Simulation summary

We ran HSE06@PBE on the point defect Ga$_\text{C}$ in LiC (Immm, No. 71) (1 in every 16 substituted) and found that its computed gap between filled and empty levels is 1.445 eV, its net spin moment of the cell is 1 μB and its largest spin moment on one atom is 0.186 μB. We ran GGA-PBE on CuAg$_3$In$_3$Sn (Pmm2, No. 25) and found that its density of states within about 0.4 eV of the Fermi level is 0.341 states/eV per atom and its energy of mixing from Cu4In3Sn and Ag4In3Sn in the Pmm2 structure is 15.05 meV/atom. When MgGe$_3$O$_4$ (Amm2, No. 38) is calculated with PBE0, the computed band gap is 2.88 eV. When a sheet of TiSnSe$_4$ (C2/m, No. 12) (1-layer) is calculated with LDA, the density of states within about 0.2 eV of the Fermi level is 0.217 states/eV per atom.